Formula & Symmetry & System & Theory & Remark & Result \\
\hline
monoclinic O$_{2}$Zr & No. 14 & $\mathrm{Va_{O}}$–$\mathrm{Ge_{Zr}}$ pair, charge -1, spin 1/2, on the O site with 3 Zr at a mean 2.09 Å, about C1 symmetry, nucleus: Zr with 6 O at 2.03 to 2.19 Å, 3.5 Å from the atom with the most spin & PBEsol on HSE06 geometries & - & ⁹¹Zr nuclear quadrupole coupling constant (NQCC) -65.0 MHz; atomic spin population (Voronoi partitioning) 0.080 electrons \\
amorphous gallium zinc oxide with an atomic Ga:Zn ratio of 1:1 & - & Ga atom (bonded to 5 O; 3.95 Å from the defect) at interstitial H (charge -1; as a hydroxyl; nearest metals Zn at 2.4 Å, Ga at 2.5 Å, Ga at 2.6 Å, Zn at 2.7 Å and Ga at 3.0 Å) & LAK on r2SCAN geometries & such values missed their lab check; a learned potential made the glass; metals trap two of the electrons; includes a lasting rearrangement of the glass & gallium-71 quadrupolar coupling C_Q -17.4 MHz \\
a-In–Ga–Zn–O with cation ratio In:Ga:Zn = 3:1:1 & - & O atom (neighbours In at 2.12 Å (which has 5 O), In at 2.16 Å (5 O), In at 2.20 Å (6 O), In at 2.24 Å (5 O); 2.73 Å from the defect) at an O vacancy holding one H (charge -1; as H on metal; the missing O was bonded to 4 In; nearest metals In at 2.1 Å, In at 2.1 Å, In at 2.5 Å, In at 2.6 Å and In at 2.8 Å) & r²SCAN & such values missed their lab check; a learned potential made the glass; it may ionize in a larger cell; metals trap two of the electrons, and in HSE06 such forms are almost never as stable as charge +1 & electric quadrupole coupling constant C_Q of the O-17 nucleus -2.88 MHz; asymmetry parameter η of the electric field gradient tensor 0.53 \\
amorphous InGaZnO$_{4}$ surface with 6.9 OH groups per nm² & - & band of the bend of OH bonded to two Zn (the lower in wavenumber of 2 such; one mode per cell) at the reacting site after the step O-H* + SiH3(NiPr2) → O-SiH3* + HNiPr2, supercell cross-section 1.2 nm² & GGA-PBEsol & such values missed their lab check in r2SCAN+rVV10; one small patch, and a learned potential made the glass; the product may have lower forms; less sure, as it couples to atoms that were held & ω$_{harm}$ 725 cm^-1 \\
(111) face of bare silver & - & ordered monolayer of the phosphonic acid C7H9O3P (R-PO(OH)2 → RPO3H* + ½ H2, R = benzyl), molecular coverage 4.63 nm⁻², 2 per periodic cell & optB88-vdW on rev-vdW-DF2 geometries & not checked against measurements; noisy by about 0.05 eV & Φ$_{bare}$ 4.79 eV \\
Al & No. 225 & point defect $\mathrm{Hf_{Al}}$ & RPBE on r2SCAN geometries & not checked against measurements & dissolution energy of Hf, referenced to bulk Hf -0.77 eV \\
substitutional Ru on the Cu site at the coincidence-site-lattice interface between Al-terminated θ-CuAl$_{2}$(001) and bilayer graphene & - & interfacial area of 1.08 nm² per solute, 3:20 surface-cell matching, rotated 15°, strains of 3.5% and -0.4% applied to the graphene & rev-vdW-DF2 & the same calculation in r2SCAN missed its lab check; an idealized interface, with no sites tried inside the graphene & Rice-Wang strengthening energy per solute atom (positive = strengthening, negative = embrittling), solute remaining on the CuAl$_{2}$ surface 0.00 eV \\
bare Cu(100) & - & recoil ejection of Cu from the surface, kick 50° from the outward normal at a random open azimuth to the Cu atom, which has 8 Cu-Cu bonds to the surface and is outermost, 1.01 nm² cell at 0 K, one trajectory after a recoil of 8.799 eV & r2SCAN molecular dynamics & may be off, as the trajectory didn't conserve energy well & copper height increase Δh at 15.43 fs 0.51 angstrom; copper height increase Δh at 32.56 fs 1.06 angstrom; copper height increase Δh at 46.33 fs 1.52 angstrom; copper height increase Δh at 62.44 fs 2.02 angstrom; copper height increase Δh at 81.45 fs 2.55 angstrom; copper height increase Δh at 101.61 fs 3.02 angstrom \\